Simulation summary

formula, case, method, remark, net Rh loading per cycle at T = 200 °C [atoms/nm²]
"thermal ALD recipe for Rh on Rh(111) (Rh(Me-amd)(CO)₂ pulse, purge, CH₃CH₂OH pulse, purge)", "doses: 10 Pa for 2 s then 100 Pa for 10 s, with 5 s purges, Me-amd: N,N'-dimethylacetamidinate", a mean-field microkinetic model on r2SCAN+rVV10//rev-vdW-DF2 (worse than guessing on published processes), "this model missed its lab check; the model has no sink for the precursor's carbon, so any that stays limits growth; the slab's lower magnetic state isn't used; no growth of Rh, with solid C favoured; that may be false, as this functional puts deposition too far uphill", 0.00